Simulation summary

| crystal | system | functional | result |
|---|---|---|---|
| first transition state for Y–O bond cleavage in Y(OH)2(H2O)-OY(OH)2(H2O) (Y2O3 cluster model) by H3PO4 in water | 3 further explicit waters, etchant at 1 mol/L, a path on which the metal first binds the new group; at this point: Y-O forms | ωB97M-V/SMD//B3LYP-D4 | Y-O Wiberg bond order (bond to the leaving group) 0.49; intrinsic atomic orbital charge on the central Y 1.50 e; intrinsic atomic orbital charge on the leaving O -0.82 e; Y-O Wiberg bond order (forming bond) 0.07 |
| first transition state, in water, for H2O2 cleaving the Y-O bond of YCl2(H2O)-OY(OH)2(H2O) (cluster representation of Y2O3) without breaking its own O-O bond | 3 further explicit waters, etchant at 1 mol/L, a path on which the metal first binds the new group; at this point: Y-O forms | ωB97M-V/SMD//B3LYP-D4 | Y-O Wiberg bond order (bond to the leaving group) 0.43; Y-O Wiberg bond order (forming bond) 0.15 |